Computed values

Q: What does WC give for CaSbNO2 (space group I4/mcm)?
A: The volume is 12.3 Å³/atom.